{"compound": "Sb4SeS3Te2", "space_group": "Pm", "method": "HSE06", "remark": "doubtful: it includes the strain energy of another functional's geometry", "ΔE_mix vs. R-3m Sb2Se2Te and R-3m Sb2S2Te [meV/atom]": -4.449}